HSE06 predicts that Rh2NiCu4 (space group No. 139) (remark: doubtful: the cell isn't fully relaxed) has a net magnetization of 0.3 Bohr magnetons per atom.
PBE0 predicts that Al5N2PAs2 (space group No. 160) (under 4 GPa pressure) has a calculated smallest direct gap of 0.605 eV.